Computed values

Rh(acac)(CO)2* → Rh(acac)(CO)* + CO* on Rh(111) with 5.1 C2H5 nm⁻² preadsorbed, 1.57 nm² cell, acac: acetylacetonate; harmonic transition-state theory on RPBE//rev-vdW-DF2 (remark: may be too fast, as any rise to the separated fragments isn't counted; the reactant is unbound in this method, so this means little); lg(k_fwd/s⁻¹) at 200 °C 9.9; lg(k_fwd/s⁻¹) at 300 °C 10.4; lg(k_fwd/s⁻¹) at 400 °C 10.8